Calculated properties

r2SCAN on HSE06 geometries predicts that Y on a lattice site (Y_Si) in Si (silicon) (charge 0, spin 1/2, about C1 symmetry, nucleus: Si with 4 Si at 2.32 to 2.37 Å, 2.32 Å from the atom with the most spin) (remark: sensitive to the k-mesh) has an integrated spin magnetization in the atom's Voronoi volume of 0.022 electrons. PBEsol on HSE06 geometries predicts that Al on Si's site next to interstitial H in 4H-SiC [P63mc] (4H polytype, charge -1, spin 1/2, on the quasi-cubic site of Si, about Cs symmetry, nucleus: Si with 4 C at 1.87 to 1.91 Å and 1 H at 1.94 Å, 1.94 Å from the atom with the most spin, mean of 2 alike) (remark: this charge is never the stable one) has an integrated spin magnetization in the atom's Voronoi volume of 0.019 electrons.